Simulation summary

[r2SCAN] chalcopyrite ZnGeP2 (I-42d), -0.5% biaxial strain parallel to (110): minimum optical phonon frequency ω_min at the Γ point (imaginary modes negative) = 101.0 cm^-1, mean clamped-ion dielectric constant = 10.51, long-wavelength index of refraction (isotropic average) = 3.242; vs experiment: unstrained ZnGeP2 (chalcopyrite, I-42d): electronic permittivity 10.07, refractive index 3.09
[r²SCAN+rVV10] Mo3SSe3Te2 (P3m1): minimum optical phonon frequency ω_min at the Γ point (imaginary modes negative) = 12.74 cm^-1
[PBEsol] Ca2STe (P4/mmm): minimum optical phonon frequency ω_min at the Γ point (imaginary modes negative) = 67.08 cm^-1
[N12] Hf2Ga (I4/mmm): minimum optical phonon frequency ω_min at the Γ point (imaginary modes negative) = 139.7 cm^-1